DFT results

AuZn2Ga in P4/mmm, (110) surface, 12.3 Å film | PBEsol | workfunction: 4.41 eV
tetragonal cesium rubidium osmium oxide (CsRbOsO₄) in I4̄ | LDA (remark: doubtful: it includes the strain energy of another functional's geometry) | formation energy per atom: -1.52 eV per atom
hexagonal strontium rhodium nitride (Sr₃RhN₃) in P6₃/m, (0001) facet, t_film = 5.3 Å | PBEsol | theoretical bandgap energy: 0.00 eV
cubic intermetallic HfTiMoCo(110) slab in F4̄3m, t_film = 6.6 Å | LDA (remark: doubtful: it includes the strain energy of another functional's geometry) | γ_surf: 2.79 J m-2
monoclinic intermetallic Sr₂In₃Bi₂(100) slab in C2/m, t_film = 16.8 Å | PBEsol | workfunction: 3.62 eV
tetragonal intermetallic Nb₃Rh in P4/mmm, W_Nb defect (next to 8 Nb), 1 of 24 replaced | r²SCAN+SOC | D(E) averaged from about 0.4 eV below to about 0.4 eV above EF: 0.848 states/eV per atom
triclinic yttrium zirconium oxide (Y₄Zr₃O₁₂) in P1̄, Hf_Zr defect (site 2 of 2), 1 of 6 replaced | r2SCAN (remark: doubtful: two programs disagree under PBEsol) | substitution energy: -0.15 eV
tetragonal magnesium actinium oxide (MgAc₂O₄) in I4/mmm | MACE-MPA-0 (machine-learned potential) (remark: without LO-TO splitting) | highest-frequency Γ mode without LO–TO splitting: 621 cm-1
YGaGe in P3m1, neutral Ga-on-Ge antisite, 24-atom cell | LDA | D(E) averaged from about 0.4 eV below to about 0.4 eV above EF: 0.216 states/eV per atom
TiRh8 in I4/mmm, (110) surface, 22.8 Å film | PBEsol | D(E) averaged from about 0.2 eV below to about 0.2 eV above EF: 1.351 states/eV per atom
orthorhombic palladium zinc phosphide (Pd₈Zn₃P₂) in Cmmm, (110) facet, t_film = 13.0 Å | PBEsol | workfunction: 4.70 eV
monoclinic intermetallic PtPd₃Ag₂ in P2₁/m | r2SCAN | shortest interatomic distance: 2.769 Å
trigonal magnesium cadmium selenide (MgCd₃Se₄) in P3m1, Sb_Se defect (site 1 of 4), 1 of 16 replaced | HSE06 (remark: doubtful: a missing or small moment may come from starting with too little spin, or none) | theoretical largest spacing between adjacent energy levels near the Fermi level: 1.072 eV | net μ_spin per cell: 0.000 μ_B | largest local magnetic moment (spin contribution): 0.000 μ_B
filled skutterudite SrPt₄Ge₁₂, Au_Pt defect, 12.5% Au-doped | r2SCAN | D(E) averaged from about 0.4 eV below to about 0.4 eV above EF: 0.463 states/eV per atom
Ag2HgSnSe2Te2 in Fmm2, In substituting for Sn, 1 in 4 | PBEsol | D(E) averaged from about 0.4 eV below to about 0.4 eV above EF: 0.250 states/eV per atom
monoclinic cesium strontium tin selenide (Cs₂SrSn₂Se₄) in C2/m | HSE06 | theoretical direct band gap: 1.325 eV | hole effective mass (harmonic mean over directions): 0.575 m_0
orthorhombic indium titanium fluoride (InTiF₅) in Imm2 | PBEsol (remark: without LO-TO splitting) | highest-frequency Γ mode without LO–TO splitting: 588 cm-1
La3In2, (010) film, about 7 Å thick, with Al for the outermost In | PBEsol | D(E) averaged from about 0.2 eV below to about 0.2 eV above EF: 1.225 states/eV per atom
orthorhombic intermetallic Ag₂In₃Bi in Fmm2 | PBEsol | cell volume per atom: 22.9 Å3/atom
orthorhombic intermetallic PtNi₅Al₆ in Pmmm, neutral Vac_Al defect (next to 6 Al and 8 Ni), 24-atom host supercell | LDA | D(E) averaged from about 0.4 eV below to about 0.4 eV above EF: 0.492 states/eV per atom
Rb4KF5 in I4/mmm | r²SCAN+SOC | formation energy per atom: -2.88 eV per atom
Cs2AuBr7 in I4/mmm, neutral Au interstitial, 30-atom cell, from the pure elements | PET-OMat-S (machine-learned potential) (remark: doubtful: the cell, or its vacuum, may be too small for this result) | energy of formation: 0.51 eV
tetragonal gold copper indium telluride (AuCuIn₂Te₄) in I4̄2m, Pb_Au defect, 1 of 5 replaced | r2SCAN | lattice parameter along the a axis: 6.424 Å | c lattice constant: 12.68 Å | mean dopant–neighbour distance over the 4 closest atoms: 3.117 Å | per-atom volume change ΔV/V0: 2.792 %
cubic intermetallic TiNbMnRu(110) slab in F4̄3m, t_film = 4.3 Å | PBEsol+DMFT | largest paramagnetic-state d-shell local moment at long times: 2.858 μ_B | largest equal-time local magnetic moment of any d shell: 3.216 μ_B